1. amorphous SiO2 surface bearing 4.1 OH groups per nm², reaction O-H* + O-AlBr2* → (O)2AlBr* + HBr (later ligand exchange; following O-H* + AlBr3 → O-AlBr2* + HBr; the grafted Al is bonded to one O and one OH of the surface), 1.45 nm² slab cell: ωB97M-V//r2SCAN+rVV10 (remark: r2SCAN+rVV10 missed its lab check on barriers; one patch of a glass that a learned potential made) activation barrier 1.36 eV
2. clean GaAs(001)-c(4×4)α surface, reaction Sb(CH3)3(g) → Sb(CH3)2* + CH3* (dissociative adsorption; Sb(CH3)2 goes to the Ga atom and CH3 to the As atom) at the two atoms of one dimer (bare Ga and bare As), central member of a block of dimers, supercell area 1.28 nm²: r2SCAN+rVV10 (remark: this method missed its lab check on barriers; a lower path may exist) activation barrier (from the adsorbed state) 2.22 eV, transition-state energy (relative to the separated reactants) 1.03 eV, reverse barrier 2.16 eV
3. Si(110):H (1 H per top Si), etch step (*Si)(*SiH)2Si• + NF3(g) → (*Si)(*SiH)2SiF + NF2(g) (the dangling bond taking F from NF3), periodic slab with a lateral area of 1.25 nm²: HSE06-D3(BJ)//r2SCAN+rVV10 (remark: this method missed its lab check on barriers; semilocal DFT tends to lower or remove radicals' barriers) activation barrier (from the adsorbed state) 0.25 eV, transition-state energy (relative to the separated reactants) 0.15 eV, reverse barrier (from the adsorbed products) 3.43 eV, overall barrier (largest rise from any state to a later one, desorption included) 0.25 eV
4. Si0.5Ge0.5(100), with OH on each dimer's Si and H on its Ge, on alternate sides of the row, etch step (*Ge)2(*GeH)Si(OH) + H2O(g) + H2O(g) → (*Ge)2Si(OH)2 + *GeH2 + H2O(g) (H2O breaking the Si-Ge dimer bond, with a second H2O as the proton's relay), at the Si that starts bonded to O at 1.66, Ge at 2.39, Ge at 2.39 and Ge at 2.46 Å, whose 2.46 Å bond breaks, 1.22 nm² cell: HSE06-D3(BJ)//r2SCAN+rVV10 with a ωB97M-V cluster correction (remark: r2SCAN+rVV10 missed its lab check on barriers; a higher saddle may lie on the way; one random arrangement of the alloy) activation barrier (from the adsorbed state) 1.13 eV, transition-state energy (relative to the separated reactants) -0.10 eV, reverse barrier (from the adsorbed products) 1.23 eV
5. chlorine-passivated germanium (110) surface, reaction PH3(g) + Cl* → PH2* + HCl(g) (exchange with a surface group; the two bonds swap partners) at a surface Ge atom, 1.36 nm² slab cell: r2SCAN+rVV10 (remark: not checked against measurements; includes the strain of a crowded layer) activation barrier (from the adsorbed state) 2.11 eV, transition-state energy (relative to the separated reactants) 1.90 eV, reverse barrier (from the adsorbed products) 2.05 eV, overall barrier (largest rise from any state to a later one, desorption included) 2.11 eV
6. (0001)-oriented β-Si3N4 capped with F and NH at respective areal densities of 6.0 and 6.0 per nm², etch step (*N)2(*NH)SiF + COF2(g) → (*N)2SiF2 + *NH(COF) (COF2 breaking the Si-N back bond (to *NH)), periodic slab with a lateral area of 1.50 nm²: rev-vdW-DF2//r2SCAN+rVV10 (remark: r2SCAN+rVV10 missed its lab check on barriers) activation barrier (from the adsorbed state) 2.48 eV, transition-state energy (relative to the separated reactants) 2.20 eV, reverse barrier 0.54 eV, overall barrier (largest rise from any state to a later one) 2.48 eV
7. clean AlAs(001)-c(4×4)β, reaction In(CH3)3(g) → In(CH3)2* + CH3* (dissociative adsorption) at the two atoms of one dimer (bare As and bare As), the dimer is the middle one of its block, 1.28 nm² cell: r2SCAN+rVV10 (remark: this method missed its lab check on barriers; other bonds change too; the saddle covers only part of the step) activation barrier (from the adsorbed state) 0.95 eV, transition-state energy (relative to the separated reactants) 0.34 eV
8. clean (001) surface of germanium with 2×1 periodicity, reaction Ge2H6(g) → Ge2H5* + H* (dissociative adsorption; Ge2H5 goes to the Sn atom and H to the Ge atom) at neighbouring atoms of two dimers in one row (bare Ge and bare Sn), 2.56 nm² slab cell: rev-vdW-DF2//r2SCAN+rVV10 (remark: r2SCAN+rVV10 missed its lab check on barriers) activation barrier (from the adsorbed state) 0.58 eV, transition-state energy (relative to the separated reactants) 0.09 eV, reverse barrier 1.19 eV, overall barrier (largest rise from any state to a later one) 0.58 eV